First-principles data

formula, space group, functional, remark, excess enthalpy over a mechanical mixture of R3m Zn₃Ga₂O₆ and R3m Zn₃Al₂O₆ [meV per atom]
ordered Zn₃Al₁.₅Ga₀.₅O₆, Pm, WC, doubtful: it includes the strain energy of another functional's geometry, 17.76